DFT results

When a surface O atom (bonded to 2 Hf, and to C of the adsorbate; 0.7 Å below the adsorbate-free surface's top heavy atom) beside intact adsorbed Co(CO)3(NO) on hydroxylated (-111) surface of monoclinic HfO2 with 2.3 terminal and 2.3 bridging OH groups per nm² (adsorption density 0.76 nm⁻²) is calculated with HSE06 ΔSCF on r2SCAN+rVV10 geometries (remark: its lab check passed, but had no case like this; a bond of the surface opens), the O 1s BE (vs. E_vac of the adsorbate-free surface, one-point calibration to experiment) is 536.80 eV and the O 1s core-level shift with respect to the substrate line is 1.60 eV.
We ran PBEsol ΔSCF on r2SCAN+rVV10 geometries on an O atom (bonded to Mo) of intact adsorbed MoO2Cl2 on hexagonal La2O3(0001) hydroxylated to 10.0 OH groups/nm² (adsorption density 0.83 nm⁻²) (remark: its lab check passed, but had no case like this; one of several forms of this termination; the surface is metastable, as it has a lower form; partly dissociated, with a bond stretched by over 18%; a bond of the surface opens; a little less sure, as it converged slowly) and found that its O 1s BE (vs. E_vac of the adsorbate-free surface, one-point calibration to experiment) is 534.35 eV.